Computed values

| formula | case | method | remark | log10 of the forward prefactor in s⁻¹ at 250 °C, with the adsorbed state as the initial state | base-10 logarithm of the unimolecular rate constant from the adsorbed state in s⁻¹ at 250 °C |
|---|---|---|---|---|---|
| bare W(110) | reaction Ru(PhEt)(Et-chd) → Ru(PhEt)* + Et-chd* (Ru(PhEt)(Et-chd) = (1-ethyl-1,4-cyclohexadiene)(ethylbenzene)ruthenium), 1.13 nm² cell, gas at 10 Pa | transition-state theory on r2SCAN+rVV10 | this method missed its lab check on sticking probabilities; crowded by its periodic images; from a constrained structure, not a true saddle; the adsorbed molecule has a nearly broken bond; with estimated vibrations | 13.9 | 5.9 |
| SiO2 (amorphous, dried, strained exposed Si, 1.4 free OH/nm²) | reaction O-H* + PCl3 → O-PCl2* + HCl, cell footprint 1.45 nm², gas pressure set to 10 Pa | transition-state theory on r2SCAN+rVV10 | this method missed its lab check on sticking probabilities; one patch of a glass that a learned potential made; the slab has a lower form; with estimated vibrations | 11.4 | -1.8 |
| bare Ru(0001) | reaction HfCpCl3 → C5H4Cl3Hf* + H* (by C-H scission; HfCpCl3 = trichloro(cyclopentadienyl)hafnium) at a full inhibitor layer of (dimethylamino)trimethylsilane (bound by SiMe3(NMe2) → SiC5H14N* + ½ H2; 1.9 per nm²), 1.57 nm² cell, gas at 10 Pa | transition-state theory on r2SCAN+rVV10 | not checked against measurements; from a constrained structure, not a true saddle; the inhibitors move aside, over an unknown barrier; the top may be a constrained point on the way into the layer; with estimated vibrations | 12.1 | 4.0 |
| clean TiN(100) surface | reaction [C2H5O]* + Ru(tmm)(CO)3 → [C2H5O]Ru(tmm)(CO)2* + CO (Ru(tmm)(CO)3 = tricarbonyl(trimethylenemethane)ruthenium) at a full inhibitor layer of ethanol (bound by EtOH → C2H5O* + ½ H2; 6.7 per nm²), less one molecule per cell,, cell footprint 1.78 nm², gas pressure set to 10 Pa | transition-state theory on r2SCAN+rVV10 | not checked against measurements; from a constrained structure, not a true saddle; with estimated vibrations | 11.3 | -24.0 |